Simulation summary

When MoOCl4 adsorbed on a full inhibitor layer of bis(dimethylamino)dimethylsilane (bound by SiMe2(NMe2)2 + H* → SiC4H12N* + C2H7N; 1.8 per nm²), less one molecule per cell, on OH-terminated amorphous Al2O3 (7.2 OH nm⁻²) (surface cell area 1.11 nm²) is calculated with HSE06-D3(BJ)//r²SCAN+rVV10 (remark: not checked against measurements; one patch of a glass that a learned potential made; the slab has a lower form), the molecular adsorption energy (negative if bound) is -1.31 eV.
When (cyclopentadienyl)tris(dimethylamido)hafnium adsorbed on a full inhibitor layer of hexafluoroacetylacetone (enol) (bound by Hhfac → C5HO2F6* + ½ H2; 2.7 per nm²) on clean Cu(111) (surface cell area 1.48 nm²) is calculated with rev-vdW-DF2//r²SCAN+rVV10 (remark: not checked against measurements), the molecular adsorption energy (negative if bound) is -0.53 eV.
We ran optB88-vdW//r²SCAN+rVV10 on tetrakis(dimethylamido)hafnium adsorbed on a full inhibitor layer of chlorotrimethylsilane (bound by SiMe3Cl → SiC3H8Cl* + ½ H2; 1.9 per nm²), less one molecule per cell, on clean Ru(0001) (surface cell area 1.57 nm²) (remark: not checked against measurements; includes a rearrangement of the surface; the inhibitors move aside, over an unknown barrier; the reference layer relaxed to a lower form) and found that its molecular adsorption energy (negative if bound) is -1.80 eV.
When Mo(CO)6 adsorbed on bare NiAl(110) (0.92 nm² cell) is calculated with RPBE//r²SCAN+rVV10 (remark: not checked against measurements), the molecular adsorption energy (negative if bound) is 1.43 eV.
We ran ωB97M-V//r²SCAN+rVV10 on H2 adsorbed on amorphous SiO2 with 4.1 OH per nm² plus the O-MoO2Br* groups left by O-H* + MoO2Br2 → O-MoO2Br* + HBr (surface cell area 1.45 nm²) (remark: not checked against measurements; one patch of a glass that a learned potential made; the slab has a lower form) and found that its molecular adsorption energy (negative if bound) is -0.14 eV.
When MoO2Cl2 adsorbed on a full inhibitor layer of butyltrihydroxysilane (bound by Si(nBu)(OH)3 + NH2* → SiC4H11O3* + NH3; 3.4 per nm²), less one molecule per cell, on amorphous Si3N4 with 4.3 NH2 and 4.3 NH per nm² (1.16 nm² cell) is calculated with HSE06-D3(BJ)//r²SCAN+rVV10 (remark: not checked against measurements; one patch of a glass that a learned potential made; the reference layer relaxed to a lower form; the slab has a lower form), the molecular adsorption energy (negative if bound) is -1.38 eV.
We ran rev-vdW-DF2//r²SCAN+rVV10 on MoCl5 adsorbed on a full inhibitor layer of hexanethiol (bound by HexSH → C6H13S* + ½ H2; 5.6 per nm²) on bare TiN(100) surface (surface cell area 1.78 nm²) (remark: not checked against measurements; the adsorbed precursor is ionized, so this holds only at about one per cell) and found that its molecular adsorption energy (negative if bound) is -0.68 eV.
When MoO2Cl2 adsorbed on a full inhibitor layer of butylphosphonic acid (bound by BuPO3H2 → PC4H10O3* + ½ H2; 5.9 per nm²) on clean Mo(110) (surface cell area 1.54 nm²) is calculated with optB88-vdW//r²SCAN+rVV10 (remark: not checked against measurements; the adsorbed precursor is ionized, so this holds only at about one per cell), the molecular adsorption energy (negative if bound) is -0.79 eV.
We ran rev-vdW-DF2//r²SCAN+rVV10 on HfCl4 adsorbed on a full inhibitor layer of C6H6 (bound by C6H6 → C6H5* + ½ H2; 2.7 per nm²), less one molecule per cell, on clean W(110) (surface cell area 1.48 nm²) (remark: not checked against measurements) and found that its molecular adsorption energy (negative if bound) is -2.45 eV.
When H2 adsorbed on AlN(0001), with NH2 on three in four of the top Al atoms and NH3 on the rest, carrying the product of Mo(CO)6 → Mo(CO)5* + CO (surface cell area 1.00 nm²) is calculated with HSE06-D3(BJ)//r²SCAN+rVV10 (remark: not checked against measurements; the polar slab has an unscreened field), the molecular adsorption energy (negative if bound) is -0.09 eV.
We ran HSE06-D3(BJ)//r²SCAN+rVV10 on tricarbonyl(trimethylenemethane)ruthenium adsorbed on a full inhibitor layer of acetylacetone (enol) (bound by Hacac + OH* → C5H7O2* + H2O; 3.3 per nm²), less one molecule per cell, on amorphous HfO2 with 6.7 OH per nm² (1.19 nm² cell) (remark: not checked against measurements; one patch of a glass that a learned potential made) and found that its molecular adsorption energy (negative if bound) is -0.56 eV.
We ran ωB97M-V//r²SCAN+rVV10 on SiHCl3 adsorbed on Si0.5Ge0.5(100)-(2×1), with one H on each dimer atom (1.22 nm² cell) (remark: not checked against measurements; one random arrangement of the alloy) and found that its molecular adsorption energy (negative if bound) is -0.40 eV.
We ran optB88-vdW//r²SCAN+rVV10 on MoCl5 adsorbed on a full inhibitor layer of bis(dimethylamino)dimethylsilane (bound by SiMe2(NMe2)2 + H* → SiC4H12N* + C2H7N; 1.9 per nm²) on disordered RuO2 layer on Ru(0001), with 3.8 OH per nm² (a model of ruthenium's native oxide) (surface cell area 1.57 nm²) (remark: not checked against measurements; its electronic state is in doubt; one patch of a glass that a learned potential made; the adsorbed precursor is ionized, so this holds only at about one per cell) and found that its molecular adsorption energy (negative if bound) is -1.05 eV.
We ran RPBE//r²SCAN+rVV10 on Mo(C6H6)2 adsorbed on clean Co(0001) (surface cell area 0.84 nm²) (remark: not checked against measurements; a structure isn't fully relaxed; crowded by its periodic images; the adsorbed molecule has a nearly broken bond) and found that its molecular adsorption energy (negative if bound) is 0.58 eV.
When tetrakis(dimethylamido)hafnium adsorbed on a full inhibitor layer of (dimethylamino)trimethylsilane (bound by SiMe3(NMe2) → SiC5H14N* + ½ H2; 1.8 per nm²), less one molecule per cell, on clean Pt(111) (surface cell area 1.67 nm²) is calculated with rev-vdW-DF2//r²SCAN+rVV10 (remark: not checked against measurements), the molecular adsorption energy (negative if bound) is -2.63 eV.
We ran optB88-vdW//r²SCAN+rVV10 on HfCl4 adsorbed on a full inhibitor layer of 3-hexyne (bound by hexyne + H* → C6H11*; 2.7 per nm²), less one molecule per cell, on amorphous MoO3 with 4.1 OH per nm² (a model of molybdenum's native oxide) (1.46 nm² cell) (remark: not checked against measurements; one patch of a glass that a learned potential made) and found that its molecular adsorption energy (negative if bound) is -1.12 eV.
When tetrakis(dimethylamido)hafnium adsorbed on a full inhibitor layer of trimethoxy(propyl)silane (bound by Si(nPr)(OMe)3 + H* → SiC5H13O2* + CH4O; 1.6 per nm²) on OH-terminated amorphous Ta2O5 (4.7 OH nm⁻²) (surface cell area 1.27 nm²) is calculated with rev-vdW-DF2//r²SCAN+rVV10 (remark: not checked against measurements; one patch of a glass that a learned potential made; the slab has a lower form), the molecular adsorption energy (negative if bound) is -0.79 eV.